Simulation summary

| Crystal | Symmetry | Case | Functional | Remark | Result |
|---|---|---|---|---|---|
| hafnium silicate | I41/amd, tetragonal | iron substitutional on silicon | r2SCAN with HSE06 band edges | less sure for a partly filled d or f shell; a charge may not be stable; an unsure finite-size correction; the carriers may be the host's own; the host's gap may be too narrow; this method missed its lab check | (2−/3−) defect level above the top of the valence band 7.18 eV; (2−/3−) defect level below the bottom of the conduction band 0.06 eV |
| vitreous SrTiO3 | - | reaction Ti-O + H2 → Ti-H + H-O of one molecule with one Ti-O bond, at one 1.98 Å bond chosen for a low-energy saddle point, where the Ti under attack has 5 O neighbours and the leaving O has 3 Ti and 1 Sr, its other bonds lying at 96°, 107° and 156° to this one | PBE0-D3(BJ) on r2SCAN+rVV10 geometries | not checked against measurements; a learned potential made the glass; other bonds change too; the search is unsure in glasses with a metal | energy of the pre-reaction complex relative to the gas-phase molecule and the bare glass 0.20 eV |
| amorphous ternary oxide containing indium and gallium in a mole ratio of 3 to 1 | - | O atom (bonded to 4 In; 2.75 Å from the defect) at an O vacancy with one H 2.3 Å away (charge -1; as H on metal; the missing O was bonded to 3 In; the metals nearest to the vacant site are In at 1.3 Å, In at 2.0 Å, In at 2.5 Å, In at 3.7 Å and In at 3.8 Å) | LAK on r2SCAN geometries | such values missed their lab check; a learned potential made the glass; the structure isn't a minimum in HSE06; it may ionize in a larger cell; metals trap two of the electrons, and in HSE06 such forms are almost never as stable as charge +1 | C_Q(¹⁷O) -1.46 MHz |
| aqueous [Fe(C3H4N2)2(OH)(H2O)3]²⁺ | - | octahedral, sextet, ligand bound by 2 ring N, protonated at ring N ×2; ligand, in any protonation state: pyrazole | ωB97M-V/SMD//B3LYP-D4 with no outer waters | - | Fe–N(ring) Wiberg bond index 0.29; Fe–OH Wiberg bond index 0.65; lowest Fe–OH2 Wiberg bond index 0.16; largest Fe–water Wiberg bond order 0.19 |
| silicon vacancy (V_Si) in the vicinity of the Si(001)-Si3N4 interface | - | 5.4 Å into the Si from interface 1, at a site bonded to 4 Si | DFT-HSE06 | one site in one model; one charge is only metastable; this method missed its lab check | (+1/0) charge transition level above the VBM of amorphous Si3N4 1.42 eV; conduction band minimum of amorphous Si3N4 minus the (+1/0) charge transition level 3.02 eV |
| elementary step CH2CHCH2* + * → CH2CHCH* + H* on Pt(111) | - | - | RPBE//rev-vdW-DF2 | not checked against measurements | surface reaction energy ΔE, each adsorbate in its own cell 0.25 eV |
| amorphous ternary oxide containing gallium and zinc in a mole ratio of 2 to 1 | - | O atom (bonded to 1 Ga and 2 Zn; 3.10 Å from the defect) at interstitial H (charge -1; as H on metal; nearest metals Ga at 1.6 Å, Zn at 2.1 Å, Zn at 2.8 Å, Ga at 2.9 Å and Zn at 3.5 Å) | DFT-r2SCAN | not checked against measurements; a learned potential made the glass; usually not the lowest form at this charge; includes a lasting rearrangement of the glass; without the cell's charged background, about 0.2 eV higher per unit of positive charge; with the core hole its sign may differ | O 1s BE shift (initial state only) vs. mean O BE of the defect-free film -0.49 eV; initial-state ΔBE(O 1s) vs. the same atom without the defect -0.07 eV |
| amorphous ternary oxide containing indium and gallium in a mole ratio of 1 to 1 | - | O atom (bonded to 3 In; 3.16 Å from the defect) at interstitial H (charge -1; as H on metal; nearest metals Ga at 1.7 Å, Ga at 2.0 Å, In at 3.1 Å, In at 3.1 Å and In at 3.3 Å) | LAK on r2SCAN geometries | such values missed their lab check; a learned potential made the glass; usually not the lowest form at this charge | C_Q(¹⁷O) 5.67 MHz |
| atomic B on the Ru(10-10) surface | - | 1.4 B atoms/nm², most stable site | rev-vdW-DF2 | - | maximal displacement magnitude among host atoms 0.11 Å; elastic energy of the host crystal 0.18 eV |
| elementary step W(C2H4)Br* + * → WBr* + C2H4* on W(110) | - | - | rev-vdW-DF2 | this method puts whole depositions too far uphill | surface reaction energy ΔE, each adsorbate in its own cell 0.38 eV |
| B1 magnesium oxide | - | chromium substitutional on magnesium, charge +1, spin 3/2, about Oh symmetry, nucleus: Mg with 6 O at 2.08 to 2.12 Å, 2.99 Å from the atom with the most spin, mean of 12 alike | r2SCAN on HSE06 geometries | - | ²⁵Mg nuclear quadrupole coupling constant -0.96 MHz; net unpaired spin inside the atomic Voronoi polyhedron 0.001 electrons |
| hafnium oxide | Pca21, orthorhombic | lanthanum substitutional on hafnium next to a carbon substitutional on oxygen, most stable geometry for each charge state | DFT-HSE06 | not checked against measurements | (+/0) defect level above the top of the valence band 3.23 eV; pressure coefficient of ε(+1/0) − EV 0 meV/GPa; pressure coefficient of EC − ε(+1/0) 9 meV/GPa |
| A-lanthanum oxide | - | native oxygen interstitial next to a silicon substitutional on lanthanum, charge state -1, at the O site coordinated by 4 La at 2.37–2.45 Å | DFT-r2SCAN | such values missed their lab check, which had only other elements | La 3d binding energy shift from the defect-free crystal in the initial-state approximation, for one atom 3.0 Å from the defect centre (lower value of 2 site types at this distance) -0.16 eV; La 3d BE shift vs. defect-free bulk in the initial-state approximation (single atom 3.0 Å from the defect centre, higher-valued of 2 environments at this distance) -0.09 eV; initial-state La 3d core-level binding energy shift relative to the pristine crystal for an atom 3.1 Å from the defect center -0.05 eV; initial-state La 3d core-level binding energy shift relative to the pristine crystal for an atom 4.4 Å from the defect center -0.04 eV; initial-state La 3d core-level binding energy shift relative to the pristine crystal for an atom 4.6 Å from the defect center 0.24 eV; initial-state La 3d core-level binding energy shift relative to the pristine crystal for an atom 4.7 Å from the defect center 0.21 eV |
| transition state of the gas-phase ligand exchange Co(acac)2 + AlH(CH3)2 → CoH(acac) + Al(acac)(CH3)2 | - | quartet path, step 2 of 2; acac: acetylacetonate | ωB97X-D3(BJ) | - | absolute value of the imaginary frequency 75 cm⁻¹; additional inter-reactant Co–Al bond distance 2.83 Å; Mayer bond order of the additional Co–Al bond between the two reactants 0.23; Hirshfeld charge of the first reactant fragment 0.14 e; spin density summed over the first reactant's atoms 2.90 |
| phosphorus substituted on the hafnium site at the 180° domain wall on (010) in ferroelectric Pca2_1 Hf0.5Zr0.5O2 | - | cations ordered in alternating (001) layers, Pbca-type wall reversing the tetragonal pattern but keeping polar-layer registry, q = +1 defect on the (0, 0, 0) site of the paraelectric parent cell, one per 53 Å² of wall, switching path with O going through the cation plane | HSE06 on r2SCAN+rVV10 geometries | not checked against measurements; the defect partly reverses its neighbours; a lower path may be missing; uncorrected for its images' field, which can attract the wall | easier-direction activation barrier for a domain-wall step across the defect 1.271 eV; Ea for the wall step through the defect, harder direction 1.469 eV; overall barrier to wall passage through the defect, lower-barrier direction 1.831 eV; largest overall uphill energy for the domain wall to get past the defect, harder of the two directions 1.832 eV |
| reaction NiCp(NO)* → Ni(Cp)* + NO* on Ni/Si-terminated NiSi(111) precovered with 5.2 CH3 per nm² | - | surface cell area 1.16 nm² | rev-vdW-DF2 | the layer rearranges into a higher form than its reference, and a lower one may exist | Ni-N separation at the saddle point for the dissociating bond 2.77 Å; magnitude of the imaginary frequency at the transition state in the rigid-slab approximation 41 cm⁻¹; net Bader charge on the adsorbate in the activated complex -2.24 e; zero-point energy contribution to the forward activation barrier -0.01 eV |
| non-crystalline In–Ga–Zn oxide with [In]:[Ga]:[Zn] = 2:1:1 | - | O atom (bonded to 3 In and 1 Ga; 2.55 Å from the defect) at an O vacancy holding one H (charge -1; as H on metal; the missing O was bonded to 1 In, 2 Ga and 1 Zn; nearest metals Ga at 1.6 Å, Ga at 1.6 Å, Zn at 2.1 Å, In at 2.1 Å and In at 3.7 Å) | DFT-r2SCAN | such values missed their lab check; a learned potential made the glass; it may ionize in a larger cell; metals trap two of the electrons, and in HSE06 such forms are almost never as stable as charge +1 | C_Q(¹⁷O) -1.85 MHz; asymmetry parameter η of the electric field gradient tensor 0.81 |
| beta-silicon nitride | - | magnesium substitutional on silicon next to a boron substitutional on silicon, most stable geometry for each charge state | DFT-HSE06 | the pair may not be bound; not checked against measurements | variation in defect formation energy with Fermi level at the top of the valence band, charge state -3, isotropic volume change of -1.5% 91 meV; variation in defect formation energy with Fermi level at the top of the valence band, charge state -3, isotropic volume change of +1.5% -103 meV; strain-induced shift in formation energy under -2% in-plane biaxial strain on (001), q = -3, EF = E_VBM 55 meV; E_form(ε = -1%) − E_form(ε = 0), uniaxial σ ∥ [100], q = -3, EF = EV, lowest-energy orientation -30 meV; E_form(ε = +1%) − E_form(ε = 0), uniaxial σ ∥ [100], q = -3, EF = EV, lowest-energy orientation -78 meV |
| Si0.5Ge0.5(100) with OH bonded to each dimer's Si and H bonded to its Ge, alternating from side to side along the dimer row | - | band of the bend of GeH bonded to three Si (2 modes per cell) at the reacting site after the step O-H* + HfCl4 → O-HfCl3* + HCl, cell area 1.2 nm² | DFT-PBEsol | not checked against measurements; one random arrangement of the alloy; the product may have lower forms; rough, from few k-points | per-cell infrared absorption intensity summed over x and y in the surface plane 680 km/mol |
| one Re atom on a free-standing 1H-WSe2 monolayer with an Se tetravacancy, two adjacent sites vacant in both the top and bottom faces | - | at the saddle point for penetration through the sheet | r2SCAN+rVV10 | - | distance from the sheet's mid-plane 0.00 Å; electrons lost by Re according to Bader charge analysis -0.23 e; Hirshfeld spin population of Re, N↑ − N↓ 0.42 Bohr magnetons; M_tot 1 Bohr magnetons; shortest Re-W distance 2.34 Å; shortest Re-Se distance 2.71 Å |
| amorphous In-Ga oxide (In:Ga = 2:1) | - | O atom (bonded to 2 In and 2 Ga; 3.18 Å from the defect) at an O vacancy (charge +2; the missing O was bonded to 4 In; nearest metals In at 1.8 Å, In at 2.3 Å, In at 2.5 Å, In at 2.8 Å and Ga at 3.5 Å) | LAK on r2SCAN geometries | such values missed their lab check; a learned potential made the glass; includes a lasting rearrangement of the glass | C_Q(¹⁷O) 2.85 MHz |
| a-SiO2 surface at a coverage of 4.1 OH/nm² | - | band of the Si-O stretch of O bonded to Hf and Si (mixed with the Si-O stretch of OH bonded to Si; one mode per cell) at the reacting site before the step O-H* + O-Hf(C5H5)(NMe2)2* → (O)2Hf(C5H5)(NMe2)* + HNMe2 (earlier: HfCp(NMe2)3 binds at O-H and loses NMe2 as HNMe2), cell area 1.5 nm² | r2SCAN+rVV10 | such values missed their lab check in r2SCAN+rVV10; one small patch, and a learned potential made the glass | ν̃_harm 984 cm⁻¹; harmonic wavenumber after deuteration (H → D) 984 cm⁻¹ |
| bare (001) surface of C54-TiSi2 | - | surface Ti atom (bonded to 8 Si, and to C of the adsorbate; 0.1 Å below the adsorbate-free surface's top heavy atom; one of 2 alike) beside reacted CF2 (split into CF (on Si and Ti) and F (on Ti)), coverage = 0.64/nm2 | r2SCAN ΔSCF on r2SCAN+rVV10 geometries | its lab check passed, but had no case like this; the thin slab distorts; the surface is metastable, as it has a lower form; other products may be lower | Ti 2p3/2 relative binding energy (substrate line set to zero) 0.43 eV; initial-state component of the Ti 2p3/2 binding energy shift with respect to the substrate line 0.75 eV; screening component of the substrate-referenced titanium 2p3/2 binding-energy shift -0.32 eV |
| (110) face of bare molybdenum | - | ordered monolayer of the carboxylic acid C8H8O2 (R-COOH → RCOO* + ½ H2, R = benzyl) | r2SCAN+rVV10 on rev-vdW-DF2 geometries | not checked against measurements; a small difference, which magnifies errors; at one density or more, a carboxylate has bent over, and binds through its carbon too | incremental reaction energy per added molecule (3.58 → 4.09 nm⁻², negative if exothermic) -2.3 eV; incremental reaction energy per added molecule (4.09 → 4.77 nm⁻², negative if exothermic) -2.8 eV |